DFT results

Crystal  Case  Method  Remark  Result
MoCl4 on Mo(110) with 6.2 preadsorbed O atoms per nm²  supercell area of 1.12 nm²  rev-vdW-DF2  the layer rearranges into a higher form than its reference, and a lower one may exist; it may split as it lands  shortest bond from adsorbate Mo to surface Mo 2.55 Å; shortest bond from adsorbate Cl to surface Mo 2.48 Å; longest Mo-Cl bond length within the adsorbate 2.53 Å
Mo(N(CH3)2)2(NH2) adsorbed on Mo/N-terminated β-Mo2N(001)  -  rev-vdW-DF2  -  shortest bond from adsorbate Mo to surface Mo 2.34 Å; shortest bond from adsorbate N to surface Mo 2.15 Å; longest Mo-N bond length within the adsorbate 2.14 Å; longest C-N bond length within the adsorbate 1.48 Å